Calculated properties

[HSE] interstitial H in amorphous In-Ti oxide (In:Ti = 5:1), mean over sites (remark: a learned potential made the glass; not checked against measurements; some of its traps are shallow in r2SCAN, and may ionise in a larger cell): energy of a hydroxyl with two nearby trapped electrons relative to the hydride in charge state -1 = -0.64 eV